Calculated properties

At the r2SCAN level, Ti5Co2 (C2/c) shows an electrons per atom (filled shells, Ti 3d) of 2.9, a band centre from the Fermi level (filled shells, Ti 3d) of -1.72 eV, an electrons per atom (filled shells, Co 3d) of 7.9 and a band centre from the Fermi level (filled shells, Co 3d) of -2.24 eV.